DFT results

Crystal, Symmetry, Case, Method, Remark, Result, measured
LiC, Immm, biaxially strained by -1% in the (001) plane, GLLB-SC, -, hole mass (harmonic mean over directions) 2.025 m_e, -
Ba2Mn3As2O2, I-4m2, "-3% uniaxial strain along [110], other dimensions held", PBE, -, density of states within about 0.2 eV of the Fermi level 0.412 states/eV per atom; largest spin moment on one atom 3.677 μB, -
Sr2FeH6, Fm-3m, -, MACE-MPA-0 (machine-learned potential), -, lowest optical phonon at the zone centre (negative if imaginary) 136.5 cm⁻¹, -
Mo₃NbS₈, Imm2, -0.8% [100] uniaxial strain, GFN1-xTB (tight binding), -, "density of states within about 0.4 eV of the Fermi level 0.310 states/eV per atom; energy relative to the unstrained cell 0.368 meV/atom; uniaxial stress, positive in tension -1.078 GPa", -
Ti₂LaKO₆, P4/mmm, -, r2SCAN+rVV10, -, calculated band gap 2.3 eV, -
In₂O₃, C2/m, -, HSE06@PBE, -, calculated band gap 2.4 eV, "In2O3 (cubic, Ia-3): band gap 2.8 eV"
SnZrSr₂O₆, P4/m, biaxially strained by -0.5% in the (110) plane, PBEsol, -, mean electron mass 0.45 m_e, -
FeAlO3, R32, -, rigid-ion Morse (force field), -, bulk modulus 253 GPa, -
TiSnBa₂O₆, Pmm2, -, r²SCAN, -, lattice constant a 4.068 Å; lattice constant b 8.096 Å; lattice constant c 4.120 Å; density 6.573 g/cm³; mean distance to the nearest neighbour 2.140 Å, -
Co₂Ge, Pnma, -, r²SCAN, doubtful: it includes the strain energy of another functional's geometry, energy of formation 0.0 eV/atom, -
Ni2GeSi, Pmc21, +2.4% biaxial strain in the (001) plane, r²SCAN, -, density of states within about 0.2 eV of the Fermi level 0.292 states/eV per atom, -
VP₂, C2/m, -, PBE, -, energy of formation -0.6 eV/atom, -